Simulation summary

According to PET-OMat-S+D3(BJ) (machine-learned potential), TeO2 [Fdd2] (+3% shear strain between [100] and [010]) (remark: doubtful: it relaxed to a cell whose proportions differ from the given one's by over 8%) has an E_strain of 4.599 meV/atom and a tangential stress of 3.180 GPa.
At the PBEsol+D3(BJ) level, K2HgSnSe4 [I-42m] (+3% biaxial strain in the (001) plane) shows an E_strain of 7.627 meV/atom and a mean in-plane stress σ_∥ (positive = tensile) of 1.586 GPa.